First-principles data

aqueous equilibrium [Ce(H2O)9]⁴⁺ + F⁻ ⇌ [CeF(H2O)7]³⁺ + 2 H2O; ωB97M-V/SMD//B3LYP-D4 with no outer waters (remark: this method missed its lab check; the method's mean absolute error on like measurements is 8.1 log units); log10 of the complex formation constant at 25 °C 28.3; ΔG° of reaction at 25 °C -161.7 kJ/mol
the aqueous cleavage of the Si-Si bond of SiH(OH)-SiH2 in the ring SiH(OH)(SiH2)4 (a cluster model of amorphous silicon) by HF2⁻, 3 further explicit waters, etchant at 1 mol/L, associative path; LC-ωPBE-D3(BJ)/SMD//B3LYP-D4 (remark: this method missed its lab check); free energy of the product complex with respect to the isolated reactants at 25 °C -94.5 kJ/mol
gas-phase ion-pair formation e⁻ + CF2=C=CF2 → C3F3⁺ + F⁻ + e⁻, parent molecule: tetrafluoroallene; CCSD(T)//ωB97X-D3(BJ) (remark: not checked against measurements); thermodynamic energy threshold E_thr at 0 K 9.84 eV
Mo(111) with adsorbed SiH3F; rev-vdW-DF2 (remark: some starts fell apart, so it may be short-lived); ΔZPE of adsorption -0.07 eV; adsorbate net charge from Bader charge analysis -0.73 e; ΔΦ_ads at an area of 1.2 nm² per adsorbate 0.48 eV; upper end of the adsorbate's harmonic vibrational spectrum 1500 1/cm
amorphous InGaZnO4, O atom (bonded to 1 In, 1 Ga and 1 Zn; 3.85 Å from the defect) at interstitial H (charge -1; as a hydroxyl; nearest metals Zn at 2.3 Å, In at 2.4 Å, Zn at 2.4 Å, Zn at 2.5 Å and Zn at 2.8 Å); LAK on r2SCAN geometries (remark: such values missed their lab check; a learned potential made the glass; it may ionize in a larger cell; metals trap two of the electrons, and in HSE06 such forms are almost never as stable as charge +1; includes a lasting rearrangement of the glass); NQCC C_Q for ¹⁷O 4.51 MHz
PF2⁻ + Cl dissociation channel of electron attachment to an isolated PF2Cl molecule; CCSD(T)//ωB97X-D3(BJ) (remark: not checked against measurements); thermodynamic energy threshold E_thr at 0 K 2.92 eV
aqueous [Ge(HO2)(OH)4]⁻, trigonal bipyramidal, singlet, ligand bound by 1 O, protonated at O; ligand, in any protonation state: peroxide; ωB97M-V/SMD//B3LYP-D4 with no outer waters; E_HOMO -9.418 eV; orbital energy of the possibly diffuse LUMO 0.732 eV; continuum solvation energy -286.9 kJ/mol; electric dipole moment with respect to the center of mass 3.21 D
aqueous equilibrium [GeCl(OH)3] + Cl⁻ + H⁺ ⇌ [GeCl2(OH)2(H2O)]; ωB97M-V/SMD//B3LYP-D4 with 12 explicit outer waters plus a DLPNO-CCSD(T) correction found without them (remark: not checked against measurements, and ωB97M-V/SMD's mean absolute error on binding constants is 1.8 log units); log10(K_eq) at T = 25 °C -3.8
monoclinic HfO2 (P21/c), Sn on Hf's site, charge -1, spin 1/2, about C1 symmetry, nucleus: Sn with 6 O at 2.06 to 2.37 Å, part of the defect and with the most spin; DFT-HSE06 (remark: this charge is never the stable one; the isotropic part lacks core polarization); A(¹¹⁹Sn) principal value (smallest in magnitude) -25644 MHz; ¹¹⁹Sn hyperfine A-tensor eigenvalue with the second-largest absolute value -25653 MHz; largest-magnitude principal value of the ¹¹⁹Sn hyperfine tensor -25867 MHz
BBB* → B2* + B* on the Si-terminated tetragonal MoSi2(112) surface; harmonic transition-state theory on rev-vdW-DF2 (remark: this method missed its lab check on barriers; the saddle has no imaginary mode on a rigid slab; the surface itself rearranges; the barrier may be too low, as DFT didn't follow the whole path); log10 k_f(200 °C) in s⁻¹ 0.9; log10 k_f(300 °C) in s⁻¹ 3.0; log10 k_f(400 °C) in s⁻¹ 4.5
Cu(111) with adsorbed SiI(CH3)3; optB88-vdW//rev-vdW-DF2 (remark: the same calculation in rev-vdW-DF2 missed its lab check on binding energies); free energy of adsorption with harmonic vibrational contributions at 200 °C and 10 Pa 0.44 eV; free energy of adsorption with harmonic vibrational contributions at 300 °C and 10 Pa 0.68 eV; free energy of adsorption with harmonic vibrational contributions at 400 °C and 10 Pa 0.92 eV
interstitial hydrogen in amorphous indium zinc oxide (In:Zn = 2:1), 168-atom supercell, sample 1, E_F at the CBM, referenced to ½H2; HSE06 (relaxed in HSE06) (remark: a learned potential made the glass; not checked against measurements); min. E_f over sites (charge state +1) -1.40 eV; minimum formation energy across sites in the -1 charge state, excluding non-hydride configurations at -1 1.04 eV
model of the native oxide film on cobalt, wurtzite CoO(0001) with bridging OH at a surface density of 5.7 nm⁻², reaction O-H* + Hf(OiPr)4 → O-Hf(OiPr)3* + iPrOH (Hf(OiPr)4 = tetraisopropoxohafnium), 1.40 nm² surface unit cell; HSE06-D3(BJ)//r2SCAN+rVV10 (remark: r2SCAN+rVV10 missed its lab check on barriers; includes a rearrangement of the surface); transition-state energy relative to the adsorbed state 0.50 eV
Si(001)-(2×1):H, reaction H* + H* → H2(g) (recombinative desorption) at neighbouring atoms of two dimers in one row (Si-H and Sn-H), surface cell area 2.36 nm²; rev-vdW-DF2//r2SCAN+rVV10 (remark: not checked against measurements); net reaction energy to the desorbed, separated products 1.35 eV; reaction energy to the adsorbed products, before desorption 1.27 eV; energy cost of desorbing the gaseous product from the surface 0.07 eV
process e⁻ + LaCl2(NCO) → LaCl2⁻ + NCO (DEA, gas phase); ωB97M-V//ωB97X-D3(BJ) (remark: not checked against measurements); thermodynamic energy threshold E_thr at 0 K 4.02 eV
gas-phase dissociative ionization e⁻ + SnH(OMe)2 → SnH(OMe) + OCH3⁺ (rearranged) + 2 e⁻; PBE0-D3(BJ)//ωB97X-D3(BJ) (remark: not checked against measurements); thermodynamic energy threshold E_thr at 0 K 9.04 eV